crystal  symmetry  case  theory  remark  ε(0)  experiment
rhombohedral Mg₂CdZn₂Se₅  No. 160  (0001) biaxial strain, ε = +1%  DFT-PBEsol  doubtful  10  -
tetragonal GeSe₂  No. 92  -  DFT-PBEsol  -  14  -
orthorhombic ZrSnO₄  No. 65  -  DFT-PBEsol  -  20  -
monoclinic LuGaNb₂O₈  No. 8  -  DFT-r2SCAN  -  19  -
triclinic Cs₂Ag₂HfSe₃S  No. 1  -  DFT-PBEsol  -  9  -
trigonal La₂S₃  No. 164  -  r²SCAN+D3(BJ)  -  18  La2S3 (phase not stated): static permittivity = 19.6 (at 1 kHz)
ZnWO4  P2/c  +2.4% uniaxial strain along [001]  DFT-r2SCAN  -  19  unstrained ZnWO4 (P2/c): static permittivity = 16.6
zinc blende CaO  -  -  DFT-PBEsol  -  7  CaO (phase not stated): static permittivity = 11.8 (granules)
monoclinic Ba₄Se₂BrCl₃  No. 8  -  DFT-r2SCAN  -  10  -
tetragonal CsAgCaTe₂  No. 119  -  DFT-PBEsol  -  11  -
rhombohedral K₂InBiCl₆  No. 146  under +1.12% shear between [11-20] and [0001]  DFT-r2SCAN  -  18  -
rhombohedral MgGa₂HfO₆  No. 146  +2.4% axial strain in the [11-20] direction  DFT-PBEsol  -  17  -
LaS2  C2/m  -  DFT-r2SCAN  -  15  -
orthorhombic SnSe₂  No. 43  -  DFT-PBEsol  doubtful  15  SnSe2 (P-3m1): static permittivity = 10 (along c, infrared reflectivity)
tetragonal LaSb₂O₄Cl  No. 123  -  DFT-PBEsol  -  71  -
Zr5Sn3O16  P1  -  DFT-r2SCAN  -  21  -